Simulation summary

Crystal  Space group  System  Method  Result
In4BAs2PSb2  Cm  -2.4% biaxial strain in the (001) plane, other dimensions held  MACE-MPA-0 (machine-learned potential)  E(ε) − E(0) 12.45 meV/atom; mean in-plane stress (negative in compression) -3.166 GPa
tetragonal Br5ClCs2Li4  I-42m, tetragonal  shear strain of +1.2% between the [100] and [001] directions  PBEsol  E(ε) − E(0) 0.154 meV/atom; shearing stress (τ) 0.146 GPa
rhombohedral ordered Mg0.2Cd0.2Zn0.6S  R3m, rhombohedral  +2% strain applied along the [1-100] axis  r2SCAN  E(ε) − E(0) 1.971 meV/atom; axial stress under uniaxial loading (tensile positive) 1.496 GPa
wurtzite GaN  P63mc  +6.75% shear strain between [1-100] and [11-20]  LAK  E(ε) − E(0) 20.79 meV/atom; shearing stress (τ) 7.875 GPa
rhombohedral ordered Mg0.4Zn0.6Se0.8Te0.2  R3m, rhombohedral  -3.6% strain along [1-100], no Poisson relaxation  r2SCAN  E(ε) − E(0) 9.377 meV/atom; axial stress under uniaxial loading (tensile positive) -3.351 GPa
c-N4Zr3  I-43d, cubic  (001) in-plane biaxial strain of -1%  r²SCAN+SOC  E(ε) − E(0) 3.160 meV/atom; mean in-plane stress (negative in compression) -4.591 GPa
tetragonal CdS3Zn2  I-4m2, tetragonal  (001) in-plane biaxial strain of +0.75%  Stillinger-Weber (force field)  E(ε) − E(0) 0.937 meV/atom; mean in-plane stress (negative in compression) 0.932 GPa
BaZnO2  Cmcm  +1% biaxial strain in the (010) plane  PET-OMAD-S+D3(BJ) (machine-learned potential)  E(ε) − E(0) 1.585 meV/atom; mean in-plane stress (negative in compression) 1.505 GPa
TaAs  I41md  +1.5% uniaxial strain along [001]  AM05  E(ε) − E(0) 2.144 meV/atom; axial stress under uniaxial loading (tensile positive) 2.493 GPa
AlNbO4  Pnc2  +2.4% uniaxial strain along [100], other dimensions held  r2SCAN  E(ε) − E(0) 7.138 meV/atom; axial stress under uniaxial loading (tensile positive) 9.308 GPa
tetragonal CGe13  I-4m2, tetragonal  (001) in-plane biaxial strain of -1%  PET-OMAD-S (machine-learned potential)  E(ε) − E(0) 1.595 meV/atom; mean in-plane stress (negative in compression) -1.249 GPa
InAl3P3Sb  Pmm2  -1.5% biaxial strain in the (001) plane  r²SCAN+rVV10  E(ε) − E(0) 3.867 meV/atom; mean in-plane stress (negative in compression) -1.770 GPa
trigonal ordered Mg0.5Hg0.5Se0.75Te0.25  P3m1, trigonal  (0001) in-plane biaxial strain of +2%  LDA  E(ε) − E(0) 5.479 meV/atom; mean in-plane stress (negative in compression) 1.524 GPa
cubic Cu2O  Pn-3m, cubic  +0.75% strain applied along the [111] axis  r2SCAN  E(ε) − E(0) 0.042 meV/atom; axial stress under uniaxial loading (tensile positive) 0.140 GPa
rhombohedral Br6Ga2Pb  R3, rhombohedral  (0001) in-plane biaxial strain of -4.5%  rVV10  E(ε) − E(0) 15.25 meV/atom; mean in-plane stress (negative in compression) -1.841 GPa
trigonal ordered Ba0.5Sr0.5AgP  P-3m1, trigonal  (0001) in-plane biaxial strain of -1.2%  PET-MAD-S 1.6 (machine-learned potential)  E(ε) − E(0) 3.128 meV/atom; mean in-plane stress (negative in compression) -1.712 GPa